- trigonal Ba$_3$Fe$_2$O$_9$Sc in P$\bar{3}$m1, no. 164: PBEsol+DMFT theoretical energy gap 0.00 eV
- Li2Ta2Se3S in P3m1: PBEsol single-crystal elastic constant C13 40.95 GPa, single-crystal elastic constant C33 116.8 GPa, single-crystal elastic constant C44 48.09 GPa, Poisson's ratio (Voigt–Reuss–Hill average) 0.217, polycrystalline longitudinal elastic wave velocity v$_l$ 4.413 km/s, transverse elastic wave velocity in the polycrystal 2.653 km/s
- Fe4Co2PtNi3 in Amm2, at 6 GPa: r²SCAN density of states within about 0.2 eV of the Fermi energy 0.666 states/eV per atom, spin polarization near the Fermi level -62.24 %, highest spin moment of any atom 3.028 μB
- orthorhombic ordered La$_2$Ti$_{0.5}$Zr$_{0.5}$O$_5$ in Amm2, no. 38: MACE-MPA-0 (machine-learned potential) min. optical phonon freq. at Γ (imag. as negative) -259.0 cm⁻¹